First-principles data

With HSE, we obtain for CaGe3Br8 [R-3m] a computed minimum direct energy gap of 3.06 eV.
With r²SCAN0, we obtain for scheelite-type SrZnF4 a magnetization M of 0.0 μB per atom.
Calculations on NaLuS2 [R-3m] (compare: mixture) with RPBE yield a GGA-RPBE energy gap of 2.52 eV.
Calculations on Ba8PdTe5O24 [P2_1/m] with r²SCAN yield a volume of 15 Å^3/atom.